Calculated properties

compound  symmetry  system  method  remark  theoretical energy gap [eV]
Co4Cu  I4/m  with the lattice vectors of Ir4Cu  LDA  -  0.00
Mg7Se5Te2  R3m  -  PBEsol  -  1.49
MgMnMo2O8  P2  under biaxial strain of +1% in the (010) plane  SCAN0  -  3.62
monoclinic BaBiO3  C2/m  -  LDA  doubtful: the gap is so narrow that the bands may be crossed or inverted  0.10
CrGa3  I4/mmm  -  r²SCAN  not the ground state  0.00
Rh3Zn2Sb  P-3m1  under uniaxial strain of -1.6% in the [11-20] direction  mBEEF  -  0.00
In4AsP3S8Se8  C2  -  PBEsol  -  1.34
ordered Ba0.5Sr0.5Fe2O4  P-31m  -  HSE06  not the ground state  2.88
antifluorite Rb2O  Fm-3m  at 2 GPa  evGW@r²SCAN  -  3.75
Bi2PbO5  Cmc2_1  -  TASK  -  1.55
VSn4Te10  P-3m1  -3% uniaxial strain along [11-20]  HSE06+D3(BJ)  -  0.00
ordered Zn0.75Hg0.25Se  Fmm2  ordered variant in Aem2  PBEsol+D3(BJ)  -  0.65